First-principles data

Within DFT (r2SCAN), the cubic intermetallic LiZrCu4 (110) surface (F-43m, no. 216) is found to have a WF of 4.26 eV.